When Sr2CaPd4Bi3 (P-4m2) is calculated with r2SCAN+rVV10, the ε′(633 nm) is -0.37 and the Im(ε) at 633 nm is 11.
We ran r2SCAN meta-GGA on monoclinic K2NpPuN4 (P2/m) and found that its magnetic moment is 0.6 Bohr magnetons per atom.
We ran r2SCAN+rVV10 on monoclinic Rb2PbS2 (P21/c) and found that its rubidium 4p occupation number per atom is 6.0, its normalized first moment of the occupied Rb 4p projected density of states about the VBM is -10.79 eV, its lead 6s occupation number per atom is 1.8, its normalized first moment of the occupied Pb 6s projected density of states about the VBM is -7.11 eV, its lead 6p occupation number per atom is 1.9 and its sulfur 3p occupation number per atom is 5.0.
We ran r2SCAN meta-GGA on ScRhGe (Pnma) and found that its ε′(633 nm) is 8.3 and its Im(ε) at 633 nm is 16.